crystal & symmetry & case & functional & remark & result \\
\hline
Si (silicon) & - & Al–Fe defect pair (Al_{Si}–Fe_{i}), charge +1, spin 2, about Cs symmetry, nucleus: Fe with 1 Al at 2.45 Å and 9 Si at 2.47 to 2.90 Å, part of the defect and with the most spin & PBEsol on HSE06 geometries & - & net spin on the atom (in its Voronoi cell) 2.340 electrons \\
4H-SiC & P63mc & interstitial N, 4H polytype, charge +2, spin 1/2, about Cs symmetry, nucleus: Si with 4 C at 1.84 to 1.90 Å, 2.65 Å from the atom with the most spin & r²SCAN on HSE06 geometries & - & net spin on the atom (in its Voronoi cell) 0.057 electrons \\
monoclinic hafnium oxide & - & C–vacancy defect pair (C_{O}–v_{O}), charge +1, spin 1/2, on the O site with 4 Hf at a mean 2.20 Å and the O site with 3 Hf at a mean 2.08 Å, about C1 symmetry, nucleus: Hf with 6 O at 2.05 to 2.23 Å and 1 C at 2.34 Å, 2.34 Å from the atom with the most spin & HSE06 hybrid DFT & this charge is never the stable one & net spin on the atom (in its Voronoi cell) 0.049 electrons; net s spin on the atom (in its PAW sphere) 0.002 electrons; net p spin on the atom (in its PAW sphere) 0.007 electrons; net d spin on the atom (in its PAW sphere) 0.029 electrons \\
β-silicon nitride & - & C-on-Si substitution, charge -1, spin 1/2, about C1 symmetry, nucleus: Si with 4 N at 1.73 to 1.75 Å, 2.71 Å from the atom with the most spin & r²SCAN on HSE06 geometries & this charge is never the stable one & net spin on the atom (in its Voronoi cell) 0.017 electrons \\
low quartz (silica) & - & Se-on-O substitution, charge -1, spin 1/2, about C1 symmetry, nucleus: Se with 2 Si at 2.15 to 2.43 Å, part of the defect, 2.43 Å from the atom with the most spin & HSE06 hybrid DFT & this charge is never the stable one & net spin on the atom (in its Voronoi cell) 0.231 electrons; net s spin on the atom (in its PAW sphere) 0.009 electrons; net p spin on the atom (in its PAW sphere) 0.141 electrons; net d spin on the atom (in its PAW sphere) 0.006 electrons \\